InTiHfN in P-3m1, no. 164, neutral Hf$_{\mathrm{Ti}}$, supercell size: 32 atoms; HSE06 hybrid DFT; density of states N(E) averaged over approximately E$_F$ ± 0.4 eV 0.333 states/eV per atom